First-principles data

TiN(111), with a full layer of O in the places of the next N, and H on one O in three, carrying the product of O-H* + MoCp2H2 → O-MoH(C5H5)2* + H2, reaction MoH(C5H5)2* + H2 → MoH2(C5H5)* + CpH, 0.93 nm² surface unit cell
functional: rev-vdW-DF2//r2SCAN+rVV10
remark: not checked against measurements; from a constrained structure, not a true saddle; the precursor's own reaction is doubtful; the reference surface relaxed to a lower form
activation barrier from the adsorbed state: 1.29 eV
TS energy relative to separated reactants: 1.19 eV

clean Ru(0001), reaction Si(NCO)4 → Si(NCO)3* + NCO*, 1.01 nm² surface unit cell
functional: RPBE//r2SCAN+rVV10
remark: r2SCAN+rVV10 missed its lab check on barriers; a lower path may exist
activation barrier from the adsorbed state: 1.01 eV
TS energy relative to separated reactants: 1.19 eV

clean Cu(100), reaction MoCl5 → MoCl5* (between the inhibitors) at a full inhibitor layer of butanethiol (bound by BuSH → C4H9S* + ½ H2; 5.9 per nm²), less one molecule per cell,, 1.01 nm² surface unit cell
functional: rev-vdW-DF2//r2SCAN+rVV10
remark: not checked against measurements; the adsorbed precursor is ionized, so this holds only at about one per cell; the inhibitors move aside, over an unknown barrier; the reference layer relaxed to a lower form; the top may be a constrained point on the way into the layer
activation barrier from the adsorbed state: 0.55 eV

amorphous Al$_2$O$_3$ with 7.2 OH/nm², reaction butanal → butanal* (bound by its C and its O, with one of the surface's OH pulled off it and onto the C in the product's settled form), 1.11 nm² surface unit cell
functional: optB88-vdW//r2SCAN+rVV10
remark: r2SCAN+rVV10 missed its lab check on barriers; includes a surface proton's move; one patch of a glass that a learned potential made; the slab has a lower form
activation barrier from the adsorbed state: 1.46 eV

rutile SnO$_2$(110), hydroxylated (terminal OH: 4.7 nm⁻², bridging OH: 4.7 nm⁻²), reaction O-H* + MoCl5 → O-MoCl4* + HCl, 1.29 nm² surface unit cell
functional: HSE06-D3(BJ)//r2SCAN+rVV10
remark: r2SCAN+rVV10 missed its lab check on barriers; includes a surface proton's move; other bonds change too; sensitive to the slab's thickness; the saddle may be that of another motion
activation barrier from the adsorbed state: 0.79 eV

amorphous MoO$_3$ with an OH density of 4.1 nm⁻², as a model of native Mo oxide, reaction Ru(cymene)(chd) → Ru(cymene)* + chd (Ru(cymene)(chd) = (1,3-cyclohexadiene)(p-cymene)ruthenium), 1.46 nm² surface unit cell
functional: r2SCAN+rVV10
remark: this method missed its lab check on barriers; a lower path may exist; from a constrained structure, not a true saddle; its electronic state is in doubt; one patch of a glass that a learned potential made
activation barrier from the adsorbed state: 1.59 eV
TS energy relative to separated reactants: -0.38 eV

amorphous WO3 with 4.1 OH per nm² (a model of tungsten's native oxide), carrying the product of O-H* + Ru(tmm)(CO)3 → O-Ru(CO)3(tmm·H)*, reaction Ru(CO)3(tmm·H)* + H2 → RuH(CO)3(tmm·H)* + H* (with that H on an atom that held the fragment), 1.46 nm² surface unit cell
functional: rev-vdW-DF2//r2SCAN+rVV10
remark: not checked against measurements; one patch of a glass that a learned potential made
activation barrier from the adsorbed state: 1.16 eV
TS energy relative to separated reactants: 1.08 eV

β-Si3N4(0001) with 6.0 OH and 6.0 NH per nm², carrying the product of Mo(cht)(CO)3 → Mo(cht)(CO)2* + CO, reaction Mo(cht)(CO)2* + H2 → MoH(CO)2(cht·H)*, 1.50 nm² surface unit cell
functional: r2SCAN+rVV10
remark: not checked against measurements; an approximate top, which may be no true saddle; the precursor's own reaction is doubtful; the slab has a lower form
activation barrier from the adsorbed state: 1.35 eV
TS energy relative to separated reactants: 1.28 eV

dried amorphous SiO2, with strained, exposed Si and 1.4 free OH per nm², reaction RuCp2 → Ru(C5H5)* + C5H5* (opening one of the surface's Si-O bonds; RuCp2 = bis(cyclopentadienyl)ruthenium), 1.45 nm² cell
functional: ωB97M-V//r2SCAN+rVV10
remark: r2SCAN+rVV10 missed its lab check on barriers; an unconfirmed saddle; one patch of a glass that a learned potential made; the slab has a lower form
activation barrier from the adsorbed state: 1.26 eV
TS energy relative to separated reactants: 0.41 eV

amorphous-like RuO$_2$ layer on Ru(0001) with 3.8 surface OH per nm² (modelling Ru's native oxide), reaction Zr(NMe2)4 → C8H23N4Zr* + H* (by C-H scission; Zr(NMe2)4 = tetrakis(dimethylamido)zirconium), 1.57 nm² surface unit cell
functional: optB88-vdW//r2SCAN+rVV10
remark: r2SCAN+rVV10 missed its lab check on barriers; includes a change of the surface's moments; includes a rearrangement of the surface; its electronic state is in doubt; one patch of a glass that a learned potential made
activation barrier from the adsorbed state: 1.54 eV

Ge(100)-(2×1), with one H on each dimer atom, reaction Ge-H* + PH2(tBu) → Ge-tBu* + PH3 (PH2(tBu) = (tert-butyl)phosphine), 1.28 nm² cell
functional: optB88-vdW//r2SCAN+rVV10
remark: r2SCAN+rVV10 missed its lab check on barriers; from a constrained structure, not a true saddle
activation barrier from the adsorbed state: 1.91 eV
TS energy relative to separated reactants: 1.47 eV

hydroxylated monoclinic ZrO$_2$($\bar{1}$11) (4.5 bridging OH per nm²) bearing the product of O-H* + MoOF$_4$ → O-MoOF$_3$* + HF, reaction MoOF3* + H2 → MoHOF2* + HF, 1.33 nm² surface unit cell
functional: ωB97M-V//r2SCAN+rVV10
remark: not checked against measurements; includes a rearrangement of the surface; the saddle may be that of another motion
activation barrier from the adsorbed state: 1.28 eV

amorphous HfO$_2$ with 6.7 OH/nm², reaction Si3H8 → SiH2(SiH3)* + SiH3*, 1.19 nm² surface unit cell
functional: rev-vdW-DF2//r2SCAN+rVV10
remark: r2SCAN+rVV10 missed its lab check on barriers; a higher saddle may lie on the way; a lower path may exist; one patch of a glass that a learned potential made; other bonds change too
activation barrier from the adsorbed state: 1.09 eV
TS energy relative to separated reactants: 0.45 eV

bare cubic TaN(100), distorted, reaction Ru(dmbd)(CO)3 → Ru(dmbd)(CO)2* + CO* (Ru(dmbd)(CO)3 = tricarbonyl(2,3-dimethylbutadiene)ruthenium), 1.54 nm² cell
functional: RPBE//r2SCAN+rVV10
remark: r2SCAN+rVV10 missed its lab check on barriers; a lower path may exist; a structure isn't fully relaxed; an unconfirmed saddle; includes a rearrangement of the surface; its electronic state is in doubt; the adsorbed molecule has a nearly broken bond; the ideal slab's distortion is peculiar to this cell
activation barrier from the adsorbed state: 0.80 eV

H-terminated Si(100)-(2×1), one H per surface dimer atom, reaction Mo(NtBu)2(NMe2)2 → MoC12H30N4(H)* (in which the surface's Si-H bond parts, with what it took from the surface in brackets; Mo(NtBu)2(NMe2)2 = bis(tert-butylimido)bis(dimethylamido)molybdenum), 2.36 nm² surface unit cell
functional: ωB97M-V//r2SCAN+rVV10
remark: r2SCAN+rVV10 missed its lab check on barriers; from a constrained structure, not a true saddle
activation barrier from the adsorbed state: 0.43 eV
TS energy relative to separated reactants: -0.40 eV

product state of O-H* + Ru(dmpd)2 → O-Ru(dmpd)* + Hdmpd on amorphous Ta$_2$O$_5$ with 4.7 OH per nm², reaction Ru(dmpd)* + H2 → RuH* + Hdmpd, 1.27 nm² surface unit cell
functional: rev-vdW-DF2//r2SCAN+rVV10
remark: not checked against measurements; one patch of a glass that a learned potential made; the precursor's own reaction is doubtful; the reference surface relaxed to a lower form; the saddle covers only part of the step; the slab has a lower form
activation barrier from the adsorbed state: 0.22 eV
TS energy relative to separated reactants: -0.13 eV

hydroxylated wurtzite ZnO(0001), with 5.6 bridging OH per nm², reaction MoF6 → MoF5* + F*, 1.08 nm² cell
functional: HSE06-D3(BJ)//r2SCAN+rVV10
remark: r2SCAN+rVV10 missed its lab check on barriers; includes a rearrangement of the surface; other bonds change too; the polar slab has an unscreened field
activation barrier from the adsorbed state: 0.16 eV

clean W(110), reaction Y(MeCp)3 → C18H20Y* + H* (by C-H scission; Y(MeCp)3 = tris(methylcyclopentadienyl)yttrium), 1.13 nm² surface unit cell
functional: r2SCAN+rVV10
remark: this method missed its lab check on barriers; crowded by its periodic images; the adsorbed molecule has a nearly broken bond
activation barrier from the adsorbed state: 0.14 eV

clean Ir(111), reaction C4H9S* → C4H8 + SH* at a full inhibitor layer of butanethiol (bound by BuSH → C4H9S* + ½ H2; 5.7 per nm²), 1.59 nm² surface unit cell
functional: optB88-vdW//r2SCAN+rVV10
remark: r2SCAN+rVV10 missed its lab check on layers' densities and losses; a structure isn't fully relaxed
activation energy barrier: 1.56 eV

amorphous TiO2 with 4.1 OH per nm², carrying the product of O-H* + MoCp2H2 → O-MoH(C5H5)2* + H2, reaction MoH(C5H5)2* + H2 → MoH2(C5H5)* + CpH, 1.46 nm² cell
functional: HSE06-D3(BJ)//r2SCAN+rVV10
remark: not checked against measurements; a lower path may exist; one patch of a glass that a learned potential made; the adsorbed and transition states count from slightly different forms of the surface; the reference surface relaxed to a lower form; the surface rearranged as it relaxed
activation barrier from the adsorbed state: 1.66 eV

bare Pt(111), reaction C4H9S* → C4H8 + SH* at a full inhibitor layer of butanethiol (bound by BuSH → C4H9S* + ½ H2; 5.4 per nm²), 1.67 nm² cell
functional: r2SCAN+rVV10
remark: this method missed its lab check on layers' densities and losses; a higher saddle may lie on the way; the reference surface relaxed to a lower form
activation energy barrier: 1.73 eV

clean Mo(110), reaction MoF6 → MoF5* + F* at a full inhibitor layer of acetylacetone (enol) (bound by Hacac → C5H7O2* + ½ H2; 3.3 per nm²), 1.54 nm² surface unit cell
functional: rev-vdW-DF2//r2SCAN+rVV10
remark: not checked against measurements; the adsorbed precursor is ionized, so this holds only at about one per cell
activation barrier from the adsorbed state: 1.91 eV

clean Co(0001), reaction C2H5O* + H2O → EtOH + OH* at a full inhibitor layer of ethanol (bound by EtOH → C2H5O* + ½ H2; 5.4 per nm²), 1.47 nm² surface unit cell
functional: rev-vdW-DF2//r2SCAN+rVV10
remark: r2SCAN+rVV10 missed its lab check on layers' densities and losses; includes a rearrangement of the surface; the top comes before the co-reactant splits
activation barrier from the adsorbed state: 0.18 eV

bare TiC(100), reaction Ru(dmbd)(CO)3 → Ru(dmbd)(CO)2* + CO* (Ru(dmbd)(CO)3 = tricarbonyl(2,3-dimethylbutadiene)ruthenium), 1.21 nm² cell
functional: r2SCAN+rVV10
remark: this method missed its lab check on barriers
activation barrier from the adsorbed state: 1.12 eV
TS energy relative to separated reactants: -1.00 eV

H/Si$_{0.5}$Ge$_{0.5}$(100)-(2×1) (two H per dimer, one on each atom), reaction Si-H* + SiH3Cl → Si-SiH3* + HCl, 1.22 nm² surface unit cell
functional: HSE06-D3(BJ)//r2SCAN+rVV10
remark: r2SCAN+rVV10 missed its lab check on barriers; one random arrangement of the alloy
activation barrier from the adsorbed state: 1.81 eV
TS energy relative to separated reactants: 1.41 eV

wurtzite CoO(0001) with 5.7 bridging OH per nm² (a model of native cobalt oxide), reaction O-H* + HfCp2Me2 → O-Hf(C5H5)Me2* + CpH (HfCp2Me2 = bis(cyclopentadienyl)dimethylhafnium), 1.40 nm² surface unit cell
functional: r2SCAN+rVV10
remark: this method missed its lab check on barriers; a lower path may exist
activation barrier from the adsorbed state: 0.98 eV
TS energy relative to separated reactants: 0.13 eV